Simulation summary

Formula  Space group  Case  Method  γ_surf [J m-2]
Pd₂Au₃Sn₂  C2/m, #12  (100) slab, 9.2 Å thick  DFT-PBEsol  1.04